Task: estimate the DFT-r2SCAN result for Li6MgSn2 [P-3m1].
Answer: atomic volume 17.9 Å³ per atom